First-principles data

TaMoO5 in C2/c, no. 15, (100) slab by r²SCAN+U → E_ads(H) on an anion -0.49 eV